When the etch step (*GeH)(*Si)2Si(OH) + HCl(g) → (*GeH)(*Si)SiCl(OH) + *SiH (HCl breaking the Si-Si back bond) on Si0.5Ge0.5(100) with mixed Si-OH/Ge-H dimer termination, on alternate sides of the row (Si site with starting neighbours O 1.66 Å, Si 2.35 Å, Si 2.37 Å, Ge 2.47 Å, cell area 1.22 nm²) is calculated with r2SCAN+rVV10 (remark: one random arrangement of the alloy), the r(Si-Cl) at the TS, bond formed is 2.79 Å, the r(Si-H) at the TS, bond formed is 1.73 Å, the r(Cl-H) at the TS, bond broken is 1.78 Å, the Si···Si separation in the transition state, a bond that is broken is 2.70 Å and the lower bound on the magnitude of the transition-state imaginary frequency is 517 cm-1. We ran r2SCAN+rVV10 on the etch step (*N)2(*NH)SiF + HCl(g) → (*N)(*NH)SiClF + *NH (HCl breaking the Si-N back bond (to *N)) on amorphous Si3N4 with 4.3 × 10¹⁴ F/cm² and 4.3 × 10¹⁴ NH/cm² (reacting Si: initial d(Si-F) = 1.59 Å, d(Si-N) = 1.69, 1.80, 1.84 Å, 1.80 Å bond broken, 1.16 nm² supercell) (remark: one patch of a glass that a learned potential made; one site of one small amorphous model; the surface is metastable, as it has a lower form) and found that its Si-Cl distance at the transition state (a bond that the reaction forms) is 2.61 Å, its N-H distance at the transition state (a bond that the reaction forms) is 1.08 Å, its scissile Cl–H bond length in the transition structure is 1.93 Å and its scissile Si–N bond length in the transition structure is 2.06 Å. When the reaction SiH2Cl* → SiH2* + Cl* (further dissociation; following SiH2Cl2 → SiH2Cl* + Cl*; the grafted Si is bonded to three Ta of the surface) on bare Ta(110) surface (1.23 nm² slab cell) is calculated with r2SCAN+rVV10, the d(Si–Cl) at the TS (bond cleaved) is 2.13 Å and the lower bound on the TS imaginary frequency is 202 cm-1. We ran r2SCAN+rVV10 on the etch step (*NH)2(*O)SiF + HCl(g) → (*NH)2SiClF + *OH (HCl breaking the Si-O back bond) on amorphous Si2N2O with 1.7 × 10¹⁴ NH2/cm², 3.4 × 10¹⁴ OH/cm² and 3.4 × 10¹⁴ NH/cm² (initial-state bond distances at the Si site: 1.59 Å to F, 1.64 Å to O, 1.69 and 1.71 Å to N, with the 1.64 Å bond breaking, surface cell of 1.18 nm²) (remark: one patch of a glass that a learned potential made; one site of one small amorphous model; the surface is metastable, as it has a lower form) and found that its Si-Cl distance at the transition state (a bond that the reaction forms) is 2.36 Å, its O-H distance at the transition state (a bond that the reaction forms) is 0.98 Å, its scissile Cl–H bond length in the transition structure is 2.46 Å and its scissile Si–O bond length in the transition structure is 1.97 Å. When the etch step (*O)SiF3 + Cl2(g) → *OCl + SiClF3(g) (Cl2 breaking the last Si-O back bond; once the site has reacted with 1 HF) on F-covered amorphous SiO2 (4.1 F atoms/nm²) (1.45 nm² cell, Si site starting with 1.56, 1.56 and 1.57 Å bonds to F and one 1.60 Å bond to O) is calculated with r2SCAN+rVV10 (remark: one patch of a glass that a learned potential made; one site of one small amorphous model; the surface is metastable, as it has a lower form), the r(Si-Cl) at the TS, bond formed is 2.26 Å, the r(O-Cl) at the TS, bond formed is 2.03 Å, the Cl···Cl separation in the transition state, a bond that is broken is 2.83 Å, the r(Si-O) at the TS, bond broken is 1.77 Å and the lower bound on the magnitude of the transition-state imaginary frequency is 1004 cm-1.